Calculated properties

Crystal; Space group; Functional; Result
yttrium molybdenum oxide Y4Mo4O11; No. 55; DFT-HSE06; calculated minimum vertical gap between the valence and conduction bands 1.03 eV
Fe2SbCl8; No. 12; r2SCAN+U+rVV10; mean Fe spin magnetic moment including the spin polarization it induces 4.5 Bohr magnetons
ordered InI0.75Cl0.25; No. 65; r2SCAN+rVV10; E_form -0.56 eV per atom
ordered BaZn2Ge1.5Si0.5; No. 115; DFT-r2SCAN; "second-order elastic constant C11 100 GPa; second-order elastic constant C12 39.4 GPa; second-order elastic constant C13 43.8 GPa; second-order elastic constant C33 103 GPa; second-order elastic constant C44 50.9 GPa; second-order elastic constant C66 40.7 GPa"
yttrium palladium germanide YPd4Ge2; No. 136; DFT-r2SCAN; "EFG tensor eigenvalue Vzz for Y 3.89 ×10²¹ V/m²; Y-site field-gradient asymmetry parameter 0.70; EFG tensor eigenvalue Vzz for Pd -4.58 ×10²¹ V/m²; Pd-site field-gradient asymmetry parameter 0.35; modulus of the palladium nuclear quadrupole coupling e²Qq/h 73.1 MHz; highest NQR transition frequency for Pd 21.4 MHz"
Sc5HfCo6 intermetallic; No. 65; DFT-r2SCAN; "dNN(Hf–Co) 2.69 angstrom; dNN(Sc–Co) 2.70 angstrom"
ScIrPtAl intermetallic; No. 216; DFT-r2SCAN; "Fermi-level DOS projected onto Sc 3d orbitals (per eV per Sc atom) 0.36; Fermi-level DOS projected onto Ir 5d orbitals (per eV per Ir atom) 0.70; Fermi-level DOS projected onto Pt 5d orbitals (per eV per Pt atom) 0.50; Fermi-level DOS projected onto Al 3p orbitals (per eV per Al atom) 0.28"
lanthanum cobalt telluride La6CoTe2; No. 189; r2SCAN+rVV10; "plasma energy 1.52 eV; square root of the mean-square Fermi velocity 1.90 ×10⁵ m/s; ρ0λ product 45.0 ×10⁻¹⁶ Ω m²; lowest plasma frequency ωp 1.13 eV; max. plasma freq. 2.09 eV; ρ0λ along the best axis 26.4 ×10⁻¹⁶ Ω m²"
CsSeF6; No. 166; DFT-r2SCAN; "⟨V_Bader⟩(Cs) 35.7 Å3; ⟨V_Bader⟩(Se) 7.4 Å3; ⟨V_Bader⟩(F) 17.0 Å3"
δ-TaON; -; DFT-r2SCAN; VB1–VB2 splitting 0.00 eV
Ba3Ga2Pb2; Immm; DFT-r2SCAN; "imaginary part of the interband dielectric function at 3 eV 12; imaginary part of the interband dielectric function at 5 eV 5.4"
barium bismuth tin sulfide BaBi2SnS6; No. 146; DFT-HSE06; calculated electronic band gap 1.44 eV